First-principles data

Q: What does a mean-field microkinetic model on r2SCAN+rVV10//rev-vdW-DF2 (worse than guessing on published processes) give for thermal atomic layer deposition of ruthenium on Ru(0001) from Ru(C6H6)(1,3-cyclohexadiene) followed by HI and then H2 (doses: 10 Pa for 2 s then 100 Pa for 10 s then 100 Pa for 10 s, with 5 s purges, chd: 1,3-cyclohexadiene) (remark: this model missed its lab check; the model has no sink for the precursor's carbon, so any that stays limits growth; self-limited growth, with solid C favoured; growth that counts as self-limited may still rise with the dose)?
A: The net growth per cycle of ruthenium at a deposition temperature of 300 °C is 0.21 atoms/nm² and the net growth per cycle of ruthenium at a deposition temperature of 400 °C is 1.0 atoms/nm².